DFT results

[hybrid DFT (HSE06)] Dy2O3 in Ia-3, Re on Dy's site, on the 8a site with 6 O neighbours at a mean 2.28 Å, with the pure elements as reservoirs (remark: a hybrid suits this metal reservoir poorly; the guest's 4f shell is frozen; not checked against measurements): formation energy with Fermi level at valence band top (charge 0) = 7.76 eV